Calculated properties

* Sc2MgPt4Al (P4/mmm): r2SCAN avg. Bader charge (Sc) 1.67 e, avg. Bader charge (Mg) 1.61 e, avg. Bader charge (Pt) -1.69 e, avg. Bader charge (Al) 1.81 e
* rhombohedral Ba3CeS6Ti (R-3c, #167): r2SCAN+rVV10 hull distance 0.0 meV atom⁻¹, energy of cohesion 5.45 eV atom⁻¹, density 4.54 g cm⁻³
* monoclinic Ag3GeS2Se2 (C2, #5): r2SCAN Re ε_r at 633 nm wavelength 5.0, imaginary permittivity ε″ at 633 nm 0.90
* rhombohedral InRh4Sc2Zn (R-3m, #166): r2SCAN 11 component of the elastic stiffness tensor in Voigt notation 269 GPa, 12 component of the elastic stiffness tensor in Voigt notation 119 GPa, 13 component of the elastic stiffness tensor in Voigt notation 112 GPa, 33 component of the elastic stiffness tensor in Voigt notation 274 GPa, 44 component of the elastic stiffness tensor in Voigt notation 67.8 GPa, 14 component of the elastic stiffness tensor in Voigt notation -9.2 GPa